First-principles data

Within DFT-PBE, ErCo2BP [Cmcm] is found to have a formation energy of -0.71 eV/atom. RbTlTe2 [P63/mmc] was studied in WC, where its formation energy equals -0.43 eV/atom. Within PET-OMAD-S (machine-learned potential), Ti2Pd3 [Cmcm] is found to have a formation energy of -0.63 eV/atom. IrAl3 [P-6m2] was studied in DFT-PBE, where its formation energy equals -0.28 eV/atom.